Si on Mo's site in a stack of monoclinic HfO2(010) between Mo(110) electrodes, electrode surface layer at interface 1, local coordination 10×Mo + 1×O, areal concentration 9.4×10¹³ cm⁻² / LAK (remark: one site in one model) / QTAIM atomic charge of Si -0.77 e